{"formula": "Ba4P2O", "sg": "Cmce, no. 64", "case": "(110) surface plane, 13.0 Å film", "xc": "HSE06 hybrid DFT", "electron affinity (EA) [eV]": 1.24}
{"formula": "VNbO4", "sg": "I-4m2, no. 119", "case": "Sn atom occupying a Nb lattice site (Sn(Nb)), 20% Sn", "xc": "DFT-LDA", "DOS within ~0.4 eV of EF [states/eV per atom]": 0.497, "spin polarisation of the electronic states near the Fermi level [%]": 88.00, "net spin magnetization integrated over the cell [Bohr magnetons]": 8.762, "maximum local spin moment [Bohr magnetons]": 1.665}